Formula & Case & Method & Remark & Result \\
\hline
cyclo[CH(SiI3)CHCHCHCH] adsorbed on Si-terminated C54-TiSi2(111) & - & rev-vdW-DF2 & this method missed its lab check & energy of adsorption (negative = exothermic) -0.98 eV; formation energy with HI(g), SiH4(g), CH4(g) and H2(g) as reference species 2.83 eV \\
AlMe2Cl adsorbed on hydroxylated monoclinic HfO2(-111), with 2.3 terminal OH and 2.3 bridging OH per nm² & coverage 0.76 per nm², intact & ωB97M-V//r2SCAN+rVV10 & not checked against measurements; counts from the monomer, though the vapour can be largely dimers & adsorption energy, defined as E(adsorbate/surface) − E(surface) − E(free adsorbate) -2.46 eV \\
HCOOH adsorbed on Si0.5Ge0.5(100)-(2×1), with one H on each dimer atom & coverage 0.82 per nm², intact & RPBE-D3//r2SCAN+rVV10 & not checked against measurements; one random arrangement of the alloy; at best metastable, as a reacted form is lower in r2SCAN+rVV10 & adsorption energy, defined as E(adsorbate/surface) − E(surface) − E(free adsorbate) -0.25 eV \\
TiCpCl3 adsorbed on N/Ti-terminated TiN(100) & - & rev-vdW-DF2 & this method missed its lab check & energy of adsorption (negative = exothermic) -1.91 eV; formation energy relative to Ti(s), CH4(g), HCl(g) and H2(g) -0.77 eV \\
adsorbed SiClF3 on Si-terminated tetragonal MoSi2(112) & - & r2SCAN+rVV10//rev-vdW-DF2 & the same calculation in rev-vdW-DF2 missed its lab check & energy of adsorption (negative = exothermic) -0.31 eV; formation energy with HF(g), SiH4(g), HCl(g) and H2(g) as reference species -5.29 eV \\
AlMe2Cl adsorbed on bare Nb(110) & coverage 0.81 per nm², intact & vdW-DF2 & the same calculation in r2SCAN+rVV10 missed its lab check; counts from the monomer, though the vapour can be largely dimers; at best metastable, as a reacted form is lower in r2SCAN+rVV10 & adsorption energy, defined as E(adsorbate/surface) − E(surface) − E(free adsorbate) -1.25 eV \\
SiH2Cl2/β-Si3N4(0001) (clean surface) & coverage 0.67 per nm², intact & RPBE-D3//r2SCAN+rVV10 & not checked against measurements; partly dissociated, with a bond stretched by over 18%; the surface is metastable, as it has a lower form; at best metastable, as a reacted form is lower in r2SCAN+rVV10 & adsorption energy, defined as E(adsorbate/surface) − E(surface) − E(free adsorbate) -2.94 eV \\
SiH(CH3)3* on Mo(110) & - & rev-vdW-DF2 & this method missed its lab check; some starts fell apart, so it may be short-lived & energy of adsorption (negative = exothermic) -0.42 eV; formation energy taking CH4(g), SiH4(g) and H2(g) as reference states 0.26 eV \\
H2O2/m-ZrO2(-111) adsorption system, fluorinated surface with 18.0 fluorine atoms/nm² & coverage 0.75 per nm², intact & RPBE-D3//r2SCAN+rVV10 & not checked against measurements; the surface is metastable, as it has a lower form; a bond of the surface opens & adsorption energy, defined as E(adsorbate/surface) − E(surface) − E(free adsorbate) -0.62 eV \\
HCl adsorbed on Ir(111) with an Cl precoverage of 6.8 nm⁻² & 1.03 nm² cell & optB88-vdW//rev-vdW-DF2 & the same calculation in rev-vdW-DF2 missed its lab check on clean surfaces; an adsorbed state may be short-lived & energy of adsorption (negative = exothermic) -0.34 eV \\
acetic acid adsorbed on amorphous SiO2 with 2.1 OSiMe3 and 2.1 OH per nm² & coverage 0.69 per nm², intact & RPBE-D3//r2SCAN+rVV10 & not checked against measurements; one small patch, and a learned potential made the glass; the surface is metastable, as it has a lower form; at best metastable, as a reacted form is lower in r2SCAN+rVV10 & adsorption energy, defined as E(adsorbate/surface) − E(surface) − E(free adsorbate) -0.60 eV \\
BMe3 adsorbed on bare Ge(100), with buckled dimers (p(2×2)) & coverage 0.78 per nm², intact & ωB97M-V//r2SCAN+rVV10 & the same calculation in r2SCAN+rVV10 missed its lab check & adsorption energy, defined as E(adsorbate/surface) − E(surface) − E(free adsorbate) -0.47 eV \\
SF6 adsorbate on a bare silicon (100) substrate, p(2×2) buckled-dimer surface & coverage 0.85 per nm², intact & RPBE-D3//r2SCAN+rVV10 & the same calculation in r2SCAN+rVV10 missed its lab check; at best metastable, as a reacted form is lower in r2SCAN+rVV10 & adsorption energy, defined as E(adsorbate/surface) − E(surface) − E(free adsorbate) -0.19 eV \\
SiH2 on amorphous Al2O3 with 7.2 OH/nm² & coverage 0.90 per nm², intact & r2SCAN+rVV10 & not checked against measurements; one small patch, and a learned potential made the glass; the surface is metastable, as it has a lower form; at best metastable, as a reacted form is lower in r2SCAN+rVV10; a bond of the surface opens & adsorption energy, defined as E(adsorbate/surface) − E(surface) − E(free adsorbate) -2.18 eV \\
3-hexyne adsorbed on bare Cu2O(111) & coverage 0.81 per nm², intact & rev-vdW-DF2//r2SCAN+rVV10 & the surface is metastable, as it has a lower form; a bond of the surface opens & adsorption energy, defined as E(adsorbate/surface) − E(surface) − E(free adsorbate) -1.72 eV \\
WCl5 on an initially clean (010) face of NiSi, orthorhombic Pnma cell, shortest axis b & coverage 0.89 per nm², intact & r2SCAN+rVV10 & not checked against measurements; the thin slab distorts; the surface is metastable, as it has a lower form; at best metastable, as a reacted form is lower in r2SCAN+rVV10 & adsorption energy, defined as E(adsorbate/surface) − E(surface) − E(free adsorbate) -3.72 eV \\